At the HSE level, Zn substituting for Si in TcSi (P213) (1 in 16) shows a substitution energy of 1.9 eV.
At the DFT-LDA level, a Cd_Li center (13-fold site) in Li2Sb (P31c) (1 in 36) (remark: doubtful: it includes the strain energy of another functional's geometry) shows a substitution energy of 0.7 eV.
At the r2SCAN+SOC level, Cl substituting for Br in RbKPdBr4 (Pmmm) (1 in 16) shows a substitution energy of -0.3 eV.
At the HSE level, a Pb_Sn center in Cu2ZnSnSSe3 (P1) (1 in 4) (remark: doubtful: it includes the strain energy of another functional's geometry) shows a substitution energy of 0.9 eV.
At the WC level, a vanadium substitutional on titanium (site 2 of 2) in Ca3LaTi4O12 (Pm) (1 in 8) (remark: doubtful: it includes the strain energy of another functional's geometry) shows a substitution energy of 1.9 eV.
At the r²SCAN level, a Ni_Co center in C15 HfCo2 (Fd-3m) (1 in 16) shows a substitution energy of 0.0 eV.
According to SevenNet-0 (machine-learned potential), I substituting for S (site 2 of 3) in Cd5S3Te2 (R3m) (1 in 12) has a substitution energy of 0.1 eV.
According to r²SCAN, a Zn_Cu center in GdAuCu4 (F-43m) (1 in 16) (remark: doubtful: it includes the strain energy of another functional's geometry) has a substitution energy of -0.2 eV.
According to GGA-PBEsol, B substituting for N (site 2 of 3) in Hf5TiC3N3 (P3m1) (1 in 9) has a substitution energy of 2.4 eV.
At the r²SCAN level, a Nb_Fe center in epsilon-iron (1 in 36) (remark: doubtful: the cells may be in different spin or electronic states, so their differences needn't come from the stated change) shows a substitution energy of -16.6 eV.
At the HSE level, a P_Se center (site 3 of 3) in ordered Cd0.4Hg0.6Se0.6Te0.4 (Cm) (1 in 9) shows a substitution energy of 1.6 eV.
At the MACE-MPA-0 (machine-learned potential) level, a Pd_Ru center in ruthenium(IV) oxide (RuO2) (Pa-3) (1 in 8) shows a substitution energy of 1.3 eV.